We ran r2SCAN with HSE06's shift on a-Sb5Se87Te8 (remark: a learned potential made the glass; this method failed a lab check: Tauc gap, between like materials) and found that its calculated Tauc-plot optical bandgap is 0.997 eV.